Computed values

At the r2SCAN meta-GGA level, Ir4SiP (space group #123) shows a ΔSC of 0.037 meV, a λL of 28 nm, a superconducting coherence length of 3200 nm, a phonon-enhanced Sommerfeld coefficient of 12 mJ/(K² mol of formula units), a total DOS at the Fermi level (both spins) of 0.61 per eV per atom and a plasma frequency ωp of 8.5 eV.
At the r2SCAN + spin-orbit coupling level, conduction electrons in Ca5Te4Se (space group #71) shows a Seebeck coefficient (1e+18 cm⁻³ doping, 300 K) of -489 μV K⁻¹, a Seebeck coefficient (1e+19 cm⁻³ doping, 300 K) of -293 μV K⁻¹, a Seebeck coefficient (1e+20 cm⁻³ doping, 300 K) of -117 μV K⁻¹ and a Seebeck coefficient (1e+21 cm⁻³ doping, 300 K) of -32 μV K⁻¹.